First-principles data

- pristine wurtzite ZnO(10-10), surface Zn atom (bonded to O, and to 2 N of the adsorbate; 1.5 Å above the adsorbate-free surface's top heavy atom) beside the adsorbed product of the step Hf(NMe2)3* → Hf(NMe2)2* + NMe2* (earlier: Hf(NMe2)4 dissociates at its bond to NMe2), coverage = 0.75/nm2: HSE06 ΔSCF on r2SCAN+rVV10 geometries (remark: its lab check passed, but had no case like this; the product may have lower forms) Zn 2p3/2 relative binding energy (substrate line set to zero) 1.46 eV
- bare amorphous InGaZnO4 substrate, surface Zn atom (bonded to 2 O, and to C of the adsorbate; 2.9 Å below the adsorbate-free surface's top heavy atom) beside intact adsorbed hexafluorobutadiene, coverage = 0.86/nm2: PBEsol ΔSCF on r2SCAN+rVV10 geometries (remark: its lab check passed, but had no case like this; one small patch, and a learned potential made the glass; a bond of the surface opens) Zn 2p3/2 relative binding energy (substrate line set to zero) 0.45 eV